DFT results

cubic In2O3, beryllium on the indium site, In site symmetry C2, defect charge +3, Be off-site, excl. free-carrier scattering, N_def = 1e20 cm^-3 by r2SCAN + T-matrix and Boltzmann transport (remark: this method missed its lab check on dopants that give free carriers; the defect's scattering is probably a little low) → lattice thermal conductivity at 200 K 15.2 W/(m K), lattice thermal conductivity at 400 K 7.84 W/(m K), lattice thermal conductivity at 600 K 5.54 W/(m K)
(110)-oriented rutile TiO2 with a bare surface, ligand transfer O* + Hhfac → O-H* + hfac*, which hands hfac to a top Ti atom (originally bonded to 5 O), simulation cell with a 1.15 nm² cross-section parallel to the surface by transition-state theory on r2SCAN+rVV10 (remark: not checked against measurements; sensitive to the slab's thickness) → log10 of the rate constant of crossing the barrier in s⁻¹ (from the adsorbed state, 150 °C) 10.4, log10 of the rate constant of crossing the barrier in s⁻¹ (from the adsorbed state, 250 °C) 10.9, log10 of the rate constant of crossing the barrier in s⁻¹ (from the adsorbed state, 350 °C) 11.2
the gas-phase dissociative electron attachment e⁻ + Zr(SiH3)(NMe2)3 → Zr(SiH3)(NMe2)2 + NMe2⁻ by PBE0-D3(BJ)//ωB97X-D3(BJ) (remark: not checked against measurements) → thermochemical threshold energy at 0 K 3.48 eV
β-Ga2O3 (C2/m) containing Ta_Ga defects at 9.5×10²⁰ cm⁻³ (2.5% of all Ga sites), ordered array of neutral impurities, 6 nearest-neighbor O, pure host's r2SCAN lattice, local symmetry Cs, spin-orbit coupling neglected by TASK on r2SCAN geometries (remark: not checked against measurements) → mean energy of the second-lowest majority-spin Ta d level in the conduction band (above the valence band edge) 5.20 eV, bottom of the second-lowest majority-spin Ta d level in the conduction band (above the valence band edge) 5.18 eV, top of the second-lowest majority-spin Ta d level in the conduction band (above the valence band edge) 5.21 eV, filling of the second-lowest majority-spin Ta d level in the conduction band 0.0 %, share on Ta of the second-lowest majority-spin Ta d level in the conduction band 77 %
Ru [P6_3/mmc], ordered alloy with chromium at a site fraction x = 1/16 on the ruthenium sublattice, P-6m2 Ru15Cr cell, zero net charge, [0001] tensile loading, transverse and shear stresses relaxed by RPBE (remark: not checked against measurements; earlier instabilities weren't tested; the pure host has one before its peak) → ideal tensile strength (first peak of the true stress) 35.4 GPa, engineering tensile strain at the peak stress 11.3 %, change in the ideal tensile strength from the pure host's -11.2 %
the reaction HI* → H* + I* on Mo(110) precovered with 8.9 Cl per nm², 1.12 nm² cell by optB88-vdW//rev-vdW-DF2 (remark: the same calculation in rev-vdW-DF2 missed its lab check on clean surfaces' barriers; the layer rearranges into a higher form than its reference, and a lower one may exist; the barrier may be too low, as DFT didn't follow the whole path) → activation barrier from the adsorbed reactant 0.58 eV, reverse activation barrier from the separately adsorbed products 1.14 eV, energy of the transition state relative to the gas-phase reactant 0.33 eV
amorphous Al2O3 on (-201) β-Ga2O3, O atom (bonded to 3 Ga at 1.89 to 1.93 Å; 2.5 Å from the defect's centre; 6.1 Å into the β-Ga2O3 from the other interface) at an O vacancy (charge +2; 6.0 Å into the β-Ga2O3 from the interface) in a stack by r2SCAN ΔSCF on HSE06 geometries (remark: atoms' shifts narrowly missed their lab check; one small model of the interface; the glass has partly ordered) → core-level O 1s binding-energy shift (relative to the mean line inside the β-Ga2O3 without the defect) 0.83 eV
indium gallium oxide (amorphous, 1 In per 2 Ga), O atom (bonded to 3 Ga; 2.63 Å from the defect) at an O vacancy holding one H (charge -1; as H on metal; the missing O was bonded to 2 In and 1 Ga; nearest metals In at 1.9 Å, In at 1.9 Å, Ga at 1.9 Å, In at 3.3 Å and Ga at 3.5 Å) by LAK on r2SCAN geometries (remark: such values missed their lab check; a learned potential made the glass; metals trap two of the electrons, and in HSE06 such forms are almost never as stable as charge +1) → quadrupole coupling C_Q of ¹⁷O 4.61 MHz